First-principles data

| Compound | Space group | System | Functional | Remark | Surface formation energy [J m⁻²] |
|---|---|---|---|---|---|
| Hf4GaC2(130) surface | No. 63 | - | DFT-r2SCAN | - | 1.94 |
| MgRh3(110) surface | No. 221 | - | DFT-r2SCAN | - | 1.96 |
| PtSi2 | Fm-3m | (110) surface | DFT-r2SCAN | - | 0.95 |
| SrSeO3 | P21/m | (001) surface | DFT-r2SCAN | - | 0.32 |
| CaCdSb2(410) surface | No. 62 | - | r²SCAN+rVV10 | - | 0.55 |
| 4H-SnS2(10-10) surface | - | - | DFT-r2SCAN | - | 0.40 |
| BiAl2S4(210) surface | No. 126 | - | DFT-r2SCAN | - | 0.36 |
| Sm4Cu5P7(101) surface | No. 121 | - | r²SCAN+rVV10 | - | 1.15 |
| Nb5Mo(10-1) surface | No. 12 | - | DFT-r2SCAN | - | 2.65 |
| Li2SnSe3 | Cc | (100) surface | r²SCAN+rVV10 | may be polar | 0.48 |
| Zr4Zn2N(210) surface | No. 227 | - | r²SCAN+rVV10 | - | 2.30 |
| Mg4Sb2O9(0001) surface | No. 165 | - | DFT-r2SCAN | - | 1.22 |
| RhAlSi | P21/m | (100) surface | DFT-r2SCAN | - | 1.07 |
| Co3In2O8(101) surface | No. 12 | - | DFT-r2SCAN | - | 1.40 |
| dhcp La(10-10) surface | No. 194 | - | r²SCAN+rVV10 | - | 0.93 |
| Zr3Pt4 | R-3 | (41-50) surface | DFT-r2SCAN | perhaps lowered by a distortion | 1.75 |